Computed values

| formula | symmetry | case | method | remark | result |
|---|---|---|---|---|---|
| Zn4CdS3Se2 | No. 107 | - | PBEsol | - | DOS within ~0.2 eV of E_F 0.116 states/eV per atom |
| AsBi3P2 | No. 8 | - | LDA | - | V/N 26.7 Å³ per atom |
| KTlCu4Nb2S8 | No. 6 | ε_biax = +2% in the (100) plane | r²SCAN | without LO-TO splitting | top zone-centre optical mode 443 cm^-1 |
| Mn4Fe2GeSi | No. 115 | external pressure of 8 GPa | r²SCAN | doubtful | frequency of the lowest Γ-point optical mode (negative values denote imaginary frequencies) 148.0 cm^-1 |
| Ba2CoAgN | No. 123 | - | MACE-MPA-0 (machine-learned potential) | - | V/N 24.9 Å³ per atom |
| InAl3As2Sb2 | No. 160 | external pressure of 1.5 GPa | TASK | - | theoretical minimum direct energy gap 1.626 eV |
| Ga2InAsSb2 | No. 44 | uniaxial [001] strain of +1.5% | r²SCAN | - | strain energy 1.191 meV per atom; uniaxial stress (tension positive) 0.908 GPa |
| BaCu3O4 | No. 65 | - | PBEsol | without LO-TO splitting | top zone-centre optical mode 558 cm^-1 |
| Pb2CdSnTe4 | R3m | - | PBEsol | - | K_0 48 GPa |
| InB4P3As2 | No. 160 | external pressure of 6 GPa | MACE-MPA-0 (machine-learned potential) | - | frequency of the lowest Γ-point optical mode (negative values denote imaginary frequencies) 41.59 cm^-1 |
| Ba2AgMg | No. 38 | - | r²SCAN | - | polycrystalline shear wave velocity 1.290 km/s; Debye temperature Θ_D from the average sound velocity 125.1 K |
| YNiCuZn | No. 160 | - | PBEsol | - | electron-phonon resistivity at 300 K 13.6 uOhm cm |